{"compound": "gas-phase dissociative electron attachment e⁻ + Ni(OH)(dmap) → Ni(OH)⁻ + dmap", "system": "dmap: 1-dimethylamino-2-propoxo", "method": "B2GP-PLYP-D3(BJ)//ωB97X-D3(BJ)", "remark": "not checked against measurements; a ground state's spin is unsure", "0 K thermochemical limit for the reaction [eV]": 3.88}
{"compound": "a single In adatom on Si(100)-(2×1), with one H on each dimer atom", "method": "GGA-PBEsol", "remark": "the same calculation in r2SCAN+rVV10 missed its lab check on barriers", "Ed (hopping, easiest direction) [eV]": 0.262, "activation energy for adatom hopping in the second easiest direction [eV]": 0.462}
{"compound": "gallium mononitride (GaN)", "system": "As–vacancy defect pair (As_{N}–V_{Ga}), in the q = -3 charge state", "method": "r²SCAN", "N Bader charge averaged over 2 atoms located 2.5 Å from the center of the defect [e]": -1.60, "q_Bader(N) for one atom 2.6 Å from the defect center [e]": -1.61, "Ga Bader charge averaged over 3 atoms located 2.7 Å from the center of the defect [e]": 1.26, "q_Bader(Ga) for one atom 3.1 Å from the defect center [e]": 1.62, "Ga Bader charge averaged over 4 atoms located 3.2 Å from the center of the defect [e]": 1.61, "Ga Bader charge averaged over 2 atoms located 3.5 Å from the center of the defect [e]": 1.62}
{"compound": "low quartz (silicon(IV) oxide)", "system": "F–vacancy defect pair (F_{O}–V_{O}), N↑ − N↓ equivalent to 1 μB at q = +2 and 0 μB at q = +1, higher-lying local minimum at q = +1", "method": "HSE06", "remark": "one charge is never the lowest (negative U); the pair isn't bound at some charges; such values missed their lab check", "luminescence band width at 0 K for capture of an electron by the defect with charge +2 [eV]": 0.69, "full width at half maximum of the emission band at 0 K for hole capture at charge +1 [eV]": 0.60}
{"compound": "amorphous Ga-Zn oxide (Ga:Zn = 5:1)", "system": "O atom (bonded to 3 Ga; 3.18 Å from the defect) at interstitial H (charge -1; as a hydroxyl; nearest metals Ga at 2.4 Å, Ga at 2.5 Å, Ga at 2.8 Å, Ga at 3.0 Å and Ga at 3.2 Å)", "method": "r²SCAN", "remark": "not checked against measurements; a learned potential made the glass; metals trap two of the electrons; includes a lasting rearrangement of the glass; without the cell's charged background, about 0.2 eV higher per unit of positive charge; with the core hole its sign may differ", "initial-state contribution to the O 1s binding energy shift from the average over O atoms in the defect-free film [eV]": -0.41, "defect-induced initial-state shift in the O 1s binding energy of the same atom [eV]": -0.06}
{"compound": "NH2 adsorbed on Si-terminated tetragonal WSi2(112) precovered with 7.2 N per nm²", "system": "1.24 nm² cell", "method": "optB88-vdW//rev-vdW-DF2", "remark": "the same calculation in rev-vdW-DF2 missed its lab check on clean surfaces; the surface itself rearranges", "formation energy ΔEf with respect to gaseous NH3 and H2 [eV]": -1.22, "coverage-induced change in adsorption energy from the clean surface (positive if weaker) [eV]": -0.11}
{"compound": "aluminium nitride (AlN)", "system": "Ca–Hf defect pair (Ca_{Al}–Hf_{Al}), charge 0, atom: Ca with 4 N at 2.19 to 2.23 Å, part of the defect", "method": "HSE06 ΔSCF on r2SCAN geometries", "remark": "such values missed their lab check, which had only other elements", "Ca 2p core-level binding energy shift relative to substitutional Ca on the Al site in charge state -1 [eV]": 0.64}
{"compound": "gas-phase dissociative ionization e⁻ + PdF(hfac) → Pd(hfac) + F⁺ + 2 e⁻", "system": "hfac: hexafluoroacetylacetonato", "method": "PBE0-D3(BJ)//ωB97X-D3(BJ)", "remark": "not checked against measurements", "0 K thermochemical limit for the reaction [eV]": 20.56}
{"compound": "gas-phase ligand exchange Al(CH3)2Cl + Si(CH3)3(N(CH3)2) → Al(N(CH3)2)(CH3)Cl + Si(CH3)4", "method": "transition-state theory with Eckart tunneling on PW6B95-D3(BJ)//ωB97X-D3(BJ)", "remark": "not checked against measurements", "log10 k_HPL at 100 °C (k in cm³/molecule/s)": -25.4, "log10 k_HPL at 200 °C (k in cm³/molecule/s)": -23.8, "log10 k_HPL at 300 °C (k in cm³/molecule/s)": -22.7, "log10 k_HPL at 400 °C (k in cm³/molecule/s)": -21.9}
{"compound": "initially bare Mo(110), then modified (added N: 3.6 per nm²)", "system": "recoil ejection of MoN from the surface, kick along the outward normal to the group MoN as a whole with ligands that it shared with its neighbours, which has 10 Mo-Mo and 2 N-Mo bonds to the surface and whose Mo lies 1.08 Å below the highest atom, 0.84 nm² cell at 0 K, one trajectory after a recoil of 10.93 eV, the departing fragment being the kicked atoms with any ligands that hung on them, less any that have broken away", "method": "r2SCAN molecular dynamics", "surface-ward force on the departing fragment at 13.41 fs [eV/Å]": 4.76, "surface-ward force on the departing fragment at 26.56 fs [eV/Å]": 4.55, "surface-ward force on the departing fragment at 40.89 fs [eV/Å]": 3.92, "surface-ward force on the departing fragment at 59.49 fs [eV/Å]": -0.61, "surface-ward force on the departing fragment at 78.94 fs [eV/Å]": 2.44, "surface-ward force on the departing fragment at 101.29 fs [eV/Å]": 2.82}
{"compound": "fluorinated bixbyite In2O3(111), with 10.1 F per nm²", "system": "recoil ejection of InF from the surface, InF (bridging ligands included) given a 11.77 eV kick normal to and out of the surface, 2 In-O, 3 In-F and 1 F-In bonds to the surface, In lying 1.32 Å below the top atom, 1.78 nm² lateral cell, 0 K, one MD run, desorbing fragment = kicked atoms with retained ligands, minus any that broke loose", "method": "r2SCAN molecular dynamics", "upward displacement of the departing fragment at t = 14.14 fs [Å]": 0.57, "upward displacement of the departing fragment at t = 26.03 fs [Å]": 1.01, "upward displacement of the departing fragment at t = 41.62 fs [Å]": 1.54, "upward displacement of the departing fragment at t = 57.14 fs [Å]": 2.02, "upward displacement of the departing fragment at t = 75.17 fs [Å]": 2.50, "upward displacement of the departing fragment at t = 95.58 fs [Å]": 3.00}
{"compound": "hafnium(IV) silicate (HfSiO4)", "space_group": "I4_1/amd", "system": "La–Si defect pair (La_{Hf}–Si_{Hf}), defect charge -2, electron spin 1/2, point symmetry ~C1", "method": "HSE06", "net spin magnetization summed over all Hf sites [electrons]": 0.01, "net spin magnetization summed over all La sites [electrons]": 0.00, "net spin magnetization summed over all O sites [electrons]": 0.35, "net spin magnetization summed over all Si sites [electrons]": 0.64}
{"compound": "reaction Ir(cod)(Cp)* → Ir(Cp)* + cod* on Ir(211) precovered with 7.7 O per nm²", "system": "1.82 nm² cell, cod: 1,5-cyclooctadiene", "method": "harmonic transition-state theory on r2SCAN+rVV10//rev-vdW-DF2", "remark": "the same calculation in rev-vdW-DF2 missed its lab check on clean surfaces' barriers; may be too fast, as any rise to the separated fragments isn't counted", "log10(k1/s⁻¹), forward step, T = 200 °C": -3.8, "log10(k1/s⁻¹), forward step, T = 300 °C": -0.6, "log10(k1/s⁻¹), forward step, T = 400 °C": 1.6}
{"compound": "the gas-phase ligand exchange MoHCl3 + SiH4 → MoH2Cl2 + SiH3Cl", "method": "ωB97X-D3(BJ)", "length of the first reactant's molybdenum–chlorine bond undergoing reaction [Å]": 2.22, "Mayer bond order of the first reactant's reacting molybdenum–chlorine bond": 1.10, "Hirshfeld partial charge on the Mo atom of the first reactant [e]": 0.57, "bond distance d(Si–H) (reactant 2, reacting bond) [Å]": 1.48, "MBO(Si–H) for the reacting bond in the second reactant": 0.96, "Hirshfeld atomic charge q(Si) in the second reactant [e]": 0.29}
{"compound": "reaction Ru(C6H6)(chd)(g) + 17/2 CH3OH(g) → Ru(s) + 17/2 CO(g) + 12 CH4(g)", "system": "chd: 1,3-cyclohexadiene", "method": "ωB97M(2) with measured sublimation enthalpies", "remark": "the same calculation in ωB97M-V missed its lab check", "enthalpy of reaction at 298 K [eV]": -3.70}
{"compound": "perovskite CaTiO3 with 1 In for Ti and 1 Nb for Ti in 8 formula units", "system": "lowest arrangement found, stress-free, space group P1, pseudocubic axes a ≤ b ≤ c, single domain at 0 K and fixed strain", "method": "LDA", "remark": "the same calculation in r2SCAN+rVV10 missed its lab check; the cell is polar, so this may be a frozen ferroelectric's response; r2SCAN+rVV10 overestimates undoped CaTiO3's permittivity", "Tr(ε_static)/3": 162, "static εr (E ∥ a)": 164, "static permittivity in the b direction": 225, "static relative permittivity along the c axis": 96.4}
{"compound": "hydroxylated monoclinic HfO2(001), with 7.6 bridging OH per nm², then modified (OH replaced by F: 0.9 per nm²)", "system": "recoil ejection of F from the surface, single recoil event of 9.518 eV, F knocked outward at 0° to the surface normal, starting 0.60 Å below the highest atom, 2 F-Hf bonds to the substrate, 1.06 nm² supercell at 0 K", "method": "r2SCAN molecular dynamics", "remark": "the fragment may still share charge with the slab where its flight was stopped", "spin moment inside the atomic spheres of the fluorine at 48.25 fs [μ_B]": 0.00, "spin moment inside the atomic spheres of the fluorine at 57.25 fs [μ_B]": 0.20}
{"compound": "unsupported 6-cation-layer slab model of the rutile (P42/mnm) TiO2 (100) surface", "system": "each face: 1 O sites substituted by 2 Cl per site, 2×2 cell, 54 Å²", "method": "r2SCAN+rVV10", "remark": "not checked against measurements; the k-mesh can miss a band edge", "two-surface average ionization energy (IE) [eV]": 8.20, "average electron affinity (EA) of the top and bottom surfaces [eV]": 5.75, "calculated bandgap (counting any surface states) [eV]": 2.45}
{"compound": "one fluorine atom on free-standing monolayer hexagonal BN with a six-atom pore (one missing hexagon)", "system": "as landed", "method": "RPBE-D3(0) on r2SCAN+rVV10 geometries", "total spin magnetic moment [μ_B]": 1}
{"compound": "zirconium(III) nitride (ZrN)", "space_group": "Fm-3m", "system": "Ca diffusion via vacancies, substitutional on the Zr site, paired with V_Zr", "method": "RPBE on r2SCAN geometries", "remark": "not checked against measurements; activation energies built on it missed their lab check", "barrier to long-range 3D migration [eV]": 4.15, "peak energy of the highest impurity–vacancy exchange step, measured from the most strongly bound impurity–vacancy pair [eV]": 3.08}
{"compound": "fluorine substituting for oxygen in amorphous gallium zinc oxide with Ga:Zn = 1:2", "system": "O site originally coordinated by Ga (1.77 Å) and two Zn (1.90, 1.96 Å), EF at the CBM, referenced to ½F2 and ½O2", "method": "DD-PBE0", "remark": "a learned potential made the glass; not checked against measurements; one site in one model; the ion has left its site, so it's more like an interstitial near a neutral vacancy", "ΔEf (charge -1) [eV]": -0.14}
{"compound": "non-crystalline In-Ga oxide of metal composition In:Ga = 2:1", "system": "In atom (bonded to 6 O; 3.00 Å from the defect) at an O vacancy holding one H (charge -1; as H on metal; the missing O was bonded to 1 In and 2 Ga; nearest metals Ga at 1.7 Å, Ga at 1.9 Å, In at 1.9 Å, In at 3.2 Å and In at 3.3 Å)", "method": "HSE06 on r2SCAN geometries", "remark": "such values missed their lab check, which had only other elements; a learned potential made the glass; it may ionize in a larger cell; metals trap two of the electrons, and in HSE06 such forms are almost never as stable as charge +1", "nuclear quadrupole interaction constant C_Q(¹¹⁵In) [MHz]": 158}
{"compound": "clean Cu(100) surface", "system": "surface Cu atom (bonded to 8 Cu, and to Cl of the adsorbate; level with the adsorbate-free surface's top heavy atom; one of 4 alike) beside the adsorbed product of the step SiH2Cl2 → SiH2Cl* + Cl*, adsorbate coverage of 0.99 per nm²", "method": "r2SCAN on r2SCAN+rVV10 geometries", "remark": "the product may have lower forms", "Bader charge on Cu in the ground state [e]": 0.13, "Q_Bader of Cu (final state, incl. core-hole charge) [e]": 0.61}
{"compound": "non-crystalline Ga-Zn oxide of metal composition Ga:Zn = 2:1", "system": "O atom (bonded to 2 Ga and 1 Zn at 1.84 to 1.90 Å), quenched sample no. 7, free of defects", "method": "HSE06 on r2SCAN geometries", "remark": "such values missed their lab check; a learned potential made the glass", "oxygen-17 quadrupolar coupling C_Q [MHz]": 5.60}
{"compound": "clean InP(110)", "system": "reaction Mg(C5H5)2(g) → MgC5H5* + C5H5* (dissociative adsorption; MgC5H5 goes to the In atom and C5H5 to the P atom) at two top atoms that face each other across a trough (bare In and bare P), 1.47 nm² cell", "method": "RPBE//r2SCAN+rVV10", "remark": "r2SCAN+rVV10 missed its lab check on barriers; a lower path may exist", "kinetic barrier, largest minimum-to-TS energy rise [eV]": 1.52, "apparent barrier referenced to separated reactants [eV]": 1.66, "ΔE‡_rev, largest rise from a minimum to a saddle [eV]": 0.14, "max(Ej − Ei) over all states i and later states j of the reaction path [eV]": 1.66}
{"compound": "bare Nb(110) following fluorine adsorption, 26.1 × 10¹⁴ cm⁻² F added", "system": "cell area 0.92 nm²", "method": "r2SCAN+rVV10", "remark": "a rebuilt layer, which a real surface needn't reach; from a provisional projection", "average F–Nb ICOHP of added F bonded to 3 Nb [eV]": -2.38, "mean ICOBI per F–Nb bond, added F with 3 Nb neighbours": 0.25}
{"compound": "initially bare diamond(100), with symmetric dimers (2×1), then modified (added F: 2.0 per nm²)", "system": "recoil ejection of F from the surface, PKA: outermost F with 1 F–C bond to the surface, direction: outward normal, cell: 1.01 nm², temperature: 0 K", "method": "r2SCAN molecular dynamics", "remark": "not checked against measurements", "estimated outward kinetic energy of the ejected F atom after a recoil of 5.804 eV [eV]": 0.26, "estimated outward kinetic energy of the ejected F atom after a recoil of 7.356 eV [eV]": 1.92}
{"compound": "HfZrO4", "space_group": "Pc", "system": "Ta on Hf's site next to interstitial H, an ordered alloy, in its lowest form at each charge", "method": "HSE06", "remark": "the supercell may bias an open shell's anisotropy; not checked against measurements", "lowest principal value of the elastic dipole tensor for q = -1, EF = E_VBM (positive = expansive) [eV]": -2.8, "intermediate principal value of the elastic dipole tensor (positive = expansive) for charge state -1, Fermi level at the VBM [eV]": 0.1, "largest eigenvalue of the defect force-dipole tensor at charge -1, with the Fermi level at the valence band edge (positive when the defect expands the lattice) [eV]": 10.4}
{"compound": "MgO(111) surface carrying 13.1 bridging OH groups per nm²", "system": "band of the C-H stretch of CH3 bonded to N (the highest in wavenumber of 3 such; 3 modes per cell) at the reacting site after the step O-H* + Hf(NMe2)4 → O-Hf(NMe2)3* + HNMe2, simulation cell of 0.9 nm²", "method": "GGA-PBEsol", "remark": "such values missed their lab check in r2SCAN+rVV10; the product may have lower forms", "harmonic band position averaged over modes with intensities as weights [1/cm]": 2993}
{"compound": "gaseous Zr(iPr)3", "system": "name: triisopropylzirconium", "method": "ωB97M-V//ωB97X-D3(BJ)", "remark": "not checked against measurements", "adiabatic ionisation potential (AIP) for forming the rearranged cation [eV]": 4.77}
{"compound": "non-crystalline In-Zn oxide of metal composition In:Zn = 5:1", "system": "In atom (bonded to 6 O; 2.61 Å from the defect) (the higher in shift of 2 such) at interstitial H (charge -1; as a hydroxyl; nearest metals Zn at 2.5 Å, In at 2.6 Å, In at 2.6 Å, In at 2.7 Å and In at 3.1 Å)", "method": "r²SCAN", "remark": "not checked against measurements; a learned potential made the glass; it may ionize in a larger cell; metals trap two of the electrons, and in HSE06 such forms are almost never as stable as charge +1; includes a lasting rearrangement of the glass; without the cell's charged background, about 0.2 eV higher per unit of positive charge; with the core hole its sign may differ", "initial-state contribution to the In 1s binding energy shift from the average over In atoms in the defect-free film [eV]": 0.10, "defect-induced initial-state shift in the In 1s binding energy of the same atom [eV]": 0.07}
{"compound": "a-HfO2-coated a-Al2O3", "system": "Al atom (bonded to 5 O at 1.76 to 1.95 Å; 2.2 Å from the defect's centre; 0.9 Å into the amorphous Al2O3 from the interface) at an O vacancy with added H (charge +3; 1.2 Å into the amorphous HfO2 from the interface) in a stack", "method": "PBEsol ΔSCF on HSE06 geometries", "remark": "atoms' shifts narrowly missed their lab check; one small model of the interface; includes a wider rearrangement of the stack; atoms move off their sites; the passivant doesn't stay bonded at the defect; the frozen core made Al's shifts 12% off in test molecules", "ΔEB(Al 2p) relative to the same atom in the defect-free system [eV]": 0.79, "Al 2p initial-state shift referenced to the same atom without the defect [eV]": 0.73, "Al 2p chemical shift due to final-state effects, relative to the same atom in the defect-free system [eV]": 0.06}